Task: estimate the GGA-PBEsol result for HfV<sub>3</sub>P<sub>2</sub> (I4mm) ((110) biaxial strain, ε = +1.5%).
Answer: DOS within ~0.2 eV of E<sub>F</sub> 0.834 states/eV per atom, E(ε) − E(0) 8.850 meV atom⁻¹ and average in-plane stress (σ<sub>xx</sub> + σ<sub>yy</sub>)/2 (tensile > 0) 6.634 GPa

Task: estimate the LDA result for ZnY<sub>2</sub>ScC (P4/mmm).
Answer: DOS within ~0.2 eV of E<sub>F</sub> 0.839 states/eV per atom